Simulation summary

Formula, Space group, System, Method, Remark, Result
NaLiZnTe2, P3m1, +1.5% biaxial strain in the (0001) plane, GLLB-SC, -, hole effective mass mh* harmonically averaged over directions 0.437 m_e
carbon diselenide (CSe2), "P4_2/mnm, no. 136", at p = 3 GPa, HSE06+D3, doubtful, hole effective mass mh* harmonically averaged over directions 0.539 m_e
KHBr2, "I4/mcm, no. 140", "+3% shear, axes [001] and [100]", BEEF-vdW, -, hole effective mass mh* harmonically averaged over directions 1.272 m_e; energy relative to the unstrained structure 0.384 meV/atom; τ 0.136 GPa
AgNCO, "P2_1/m, no. 11", at p = 1.5 GPa, r2SCAN+D3(BJ), doubtful, hole effective mass mh* harmonically averaged over directions 1.557 m_e
cesium hexabromotantalate(V) (CsTaBr6), "R-3, no. 148", -, r2SCAN, -, hole effective mass mh* harmonically averaged over directions 1.957 m_e
CaBeSbH, "P3m1, no. 156", -, WC, -, hole effective mass mh* harmonically averaged over directions 0.527 m_e
strontium tin oxide (SrSnO3), "Imma, no. 74", +1% (100) biaxial strain, LMBJ, doubtful, hole effective mass mh* harmonically averaged over directions 1.924 m_e
GeS2, I-42d, -, GLLB-SC, -, hole effective mass mh* harmonically averaged over directions 0.746 m_e
Ba2Sr2Se3Te, "I4/mmm, no. 139", at p = 2 GPa, TM, -, hole effective mass mh* harmonically averaged over directions 0.426 m_e
K2LaNb5O15, P4/mbm, -2.4% biaxial strain in the (001) plane, AM05, doubtful, hole effective mass mh* harmonically averaged over directions 2.472 m_e
Na2CdSiSeS3, "Cmm2, no. 35", -, r2SCAN, -, hole effective mass mh* harmonically averaged over directions 1.017 m_e; energy relative to the ordered Cm structure 1.623 meV/atom
LiCdCl3, "Cmc2_1, no. 36", -, vdW-DF-C09, -, hole effective mass mh* harmonically averaged over directions 1.259 m_e
C4H4Cl2HgN2O, "P2_1/c, no. 14", at p = 3 GPa, r2SCAN+D3(BJ), doubtful, hole effective mass mh* harmonically averaged over directions 6.000 m_e
CsSiS3, "P-1, no. 2", -, r2SCAN, doubtful, hole effective mass mh* harmonically averaged over directions 1.557 m_e
CH7N7O4, "Pc, no. 7", -, r2SCAN, doubtful, hole effective mass mh* harmonically averaged over directions 4.963 m_e
K2AcBiTe4, "P2/m, no. 10", -, HSE06, doubtful, hole effective mass mh* harmonically averaged over directions 0.655 m_e
dimagnesium silicate (Mg2SiO4), "P-3m1, no. 164", -, PBEsol, -, hole effective mass mh* harmonically averaged over directions 3.232 m_e
CsK2TlCl4, "P2/m, no. 10", "+1.5% biaxial strain in (010), no Poisson relaxation", r2SCAN, -, hole effective mass mh* harmonically averaged over directions 1.982 m_e; median energy of optical transitions 9.431 eV; energy relative to the unstrained structure 1.473 meV/atom; half-trace of the in-plane stress tensor (compression negative) 0.596 GPa
InSiO3, "P-31m, no. 162", -, LAK, -, hole effective mass mh* harmonically averaged over directions 1.084 m_e
SrAl2SnO6, R32, -, r2SCAN, doubtful, hole effective mass mh* harmonically averaged over directions 2.175 m_e
CO2, Pbcn, -, r2SCAN+rVV10, doubtful, hole effective mass mh* harmonically averaged over directions 2.776 m_e
cubic sodium metatantalate, -, -, PBEsol, doubtful, hole effective mass mh* harmonically averaged over directions 1.608 m_e
Y3Al3In2N8, "P2/m, no. 10", -, PBEsol, doubtful, hole effective mass mh* harmonically averaged over directions 0.661 m_e
K4HgP2, "R-3m, no. 166", +0.5% (11-20) biaxial strain, PBEsol, doubtful, hole effective mass mh* harmonically averaged over directions 2.257 m_e
KBe2BO3H2, R32, on the lattice of KBe2BO3F2, PBEsol, -, hole effective mass mh* harmonically averaged over directions 1.988 m_e
Ag2SiO3, P212121, -0.75% biaxial strain in the (001) plane, r2SCAN, -, hole effective mass mh* harmonically averaged over directions 2.164 m_e; energy relative to the unstrained structure 0.346 meV/atom; half-trace of the in-plane stress tensor (compression negative) -0.505 GPa
Pb5S2I6, "C2/m, no. 12", -, SCAN, -, hole effective mass mh* harmonically averaged over directions 0.787 m_e
CuInCl4, C2/m, -, r2SCAN+D3(BJ), doubtful, hole effective mass mh* harmonically averaged over directions 3.574 m_e
CaGa2Se2Te2, Cccm, -, AM05, -, hole effective mass mh* harmonically averaged over directions 0.528 m_e
C4H4TlI3N2, "P-1, no. 2", at p = 4 GPa, r2SCAN+D3(BJ), doubtful, hole effective mass mh* harmonically averaged over directions 2.535 m_e
ferroelectric LiTaO3, R3c, -1% uniaxial strain along [1-100], r2SCAN, -, hole effective mass mh* harmonically averaged over directions 2.432 m_e; energy relative to the unstrained structure 0.807 meV/atom; uniaxial stress σ (positive in tension) -2.205 GPa
Na2ZnSnSe4, "I-42m, no. 121", at p = 2 GPa, revTPSS, -, hole effective mass mh* harmonically averaged over directions 0.569 m_e